Computed values

amorphous Ga-Zn oxide (Ga:Zn = 1:5), Zn atom (bonded to 4 O at 1.96 to 2.03 Å), defect-free, quenched sample 3
functional: LAK on r²SCAN geometries
remark: such values missed their lab check; a learned potential made the glass
QCC C_Q for Zn-67: -22.6 MHz